DFT results

compound; system; theory; remark; segregation energy relative to a substitutional site in bulk CoSi (negative = favorable segregation) [eV]
copper substituting for cobalt at the B20 CoSi(001)–O-terminated α-quartz SiO2(0001) coincidence interface; solute substitution for Co at a distance of 1.7 Å from the interface plane, one solute per 1.54 nm², 8:7 surface-cell coincidence, 0° rotation, strain on SiO2 2.9% and 1.8%; r2SCAN; "not checked against measurements; an idealized interface, with no sites tried inside the SiO2; the partner has distorted; r2SCAN probably overstates its magnetism; the host has moments that may be an artifact; the interface was relaxed in a higher electronic state"; -1.07